orthorhombic SnSi3C2Ge2 in Cmm2, orthorhombic, at 7.5 GPa
functional: GGA-PBEsol
mean density of states in a window of roughly ±0.2 eV centred on EF: 0.203 states/eV per atom

trigonal ordered WS1.5Se0.5 in P3m1, trigonal
functional: LDA
calculated band gap Eg: 0.59 eV